Task: estimate the r2SCAN result for ordered Ta0.25Nb0.75AsSe [C2].
Answer: mean distance from Ta to its 9 nearest neighbours 2.745 Å and mean distance from Nb to its 9 nearest neighbours 2.753 Å